Simulation summary

## amorphous form of InGaZnO4, O atom (bonded to 2 In, 1 Ga and 1 Zn at 1.94 to 2.19 Å), defect-free quenched configuration #5
r2SCAN with semicore states results
remark: such values missed their lab check; a learned potential made the glass
¹⁷O quadrupolar coupling constant C_Q: 2.10 MHz